Simulation summary

| Crystal | Theory | Remark | Result |
|---|---|---|---|
| surface reaction CH₃CH_ads → CH₂CH_ads + H_ads on RhAl(110), Al/Rh termination | rev-vdW-DF2 | this method missed its lab check | activation barrier relative to the adsorbed reactant 0.48 eV |
| SiI(CH₃)₃* dissociation into SiI(CH₃)₂* and CH₃* on Mo(110) | RPBE//rev-vdW-DF2 | not checked against measurements | energy change of the surface reaction, each species adsorbed on its own 1.22 eV |